DFT results

| Crystal | Functional | Result |
|---|---|---|
| face-centered cubic Pt (100)/tetragonal MnGa (001) | r2SCAN+rVV10 | work of separation 6.12 J/m²; shortest distance across 2.66 Å |
| I4/mmm SnF4(001) on Fm-3m LiF(100) | r2SCAN+rVV10 | work of separation 0.213 J/m²; shortest distance across 2.19 Å; interface dipole -0.184 eV |